Computed values

Within r2SCAN+rVV10, C19H12N2O2S [P-1] is found to have an average electron effective mass of 6.20 m₀.

Within DFT-r2SCAN, ScPdSn2 [I4/mmm] is found to have a Bader volume averaged over Sc sites of 12.0 Å³, a Bader volume averaged over Pd sites of 20.7 Å³ and a Bader volume averaged over Sn sites of 25.2 Å³.

Ca3Au8Si3 [C2/m] was studied in DFT-r2SCAN, where its elastic constant C11 equals 115 GPa, its elastic constant C12 equals 70.5 GPa, its elastic constant C13 equals 58.1 GPa, its elastic constant C22 equals 162 GPa, its elastic constant C23 equals 81.8 GPa and its elastic constant C33 equals 128 GPa.

Ti2Mn2RhIrSi2 [P-4m2] was studied in DFT-r2SCAN, where its shear modulus equals 135 GPa, its Young's modulus (Y) equals 344 GPa, its ν equals 0.27, its crystallographic density Dx equals 9.15 g/cm^3, its K equals 249 GPa and its universal anisotropy index A^U equals 0.02.

Within r2SCAN+rVV10 shifted to the HSE06 gap, C5H6ClCrNO3 [Cc] is found to have a long-wavelength index of refraction of 1.85, an optical dielectric constant of 3.42, a n at 589 nm of 1.91, a birefringence in the long-wavelength limit of 0.238, a birefringence at 589 nm of 0.257 and an Abbe's number of 19.

Mn(BH4)2 [I41/acd] was studied in DFT-r2SCAN, where its average electron effective mass equals 2.90 m₀.

Within DFT-r2SCAN, CaBe2As2 [P-3m1] is found to have an effective mass of conduction electrons within the a–b plane of 0.29 m₀ and an effective electron mass in the c direction of 6.1 m₀.

Within DFT-r2SCAN, CsCuRhF6 [Imma] is found to have a band gap pressure coefficient of 10.8 meV/GPa, a calculated bandgap volume deformation potential αV of -0.60 eV, a calculated aV (lowest direct gap) of -0.73 eV, a logarithmic volume derivative of the magnetic moment of 0.20 and a K of 55.6 GPa.

CsLi6BiO6 [R-3m] was studied in DFT-r2SCAN, where its Eg (r2SCAN, no SOC) equals 2.29 eV.

Within DFT-r2SCAN, Cu2Zn3Al [Fddd] is found to have a compression modulus of 118 GPa.

Zr6RuGa2 [P-62m] was studied in DFT-r2SCAN, where its enthalpy of formation equals -0.5 eV per atom.

BaHfS3 [P4/mbm] was studied in DFT-r2SCAN, where its electric field gradient Vzz at Ba equals 8.51 ×10²¹ V/m², its asymmetry parameter of the electric field gradient at Ba equals 0.45, its Ba NQCC (absolute value) equals 48.6 MHz, its frequency of the uppermost Ba NQR line equals 25.1 MHz, its electric field gradient Vzz at Hf equals 6.00 ×10²¹ V/m² and its asymmetry parameter of the electric field gradient at Hf equals 0.00.

Within DFT-r2SCAN, VMn2Co [P4/mmm] is found to have a lightness (L*) of 77, a CIELAB a* of -1, a CIE b* of -3 and a colour coordinate C* (CIELAB) of 3.

Within r2SCAN+SOC, β-SeO2 [Pmc21] is found to have a spin splitting ΔEVB of 0.00 meV and a conduction-band spin splitting Δc of 29 meV.

Within DFT-r2SCAN, NbMn4Pt [F-43m] is found to have a logarithmic volume derivative of the magnetic moment of 1.80 and a K of 102 GPa.

Cs2TlP [Imm2] was studied in r2SCAN+rVV10 shifted to the HSE06 gap, where its calculated blueshift of the absorption onset from the bandgap equals 0.21 eV, its energy at which direct absorption first reaches 10 per micrometre equals 1.61 eV, its optical absorption coefficient for vertical transitions at a wavelength of 589 nm equals 13 per μm and its ideal PCE at 0.5 μm absorber thickness (direct transitions only) equals 23.9 %.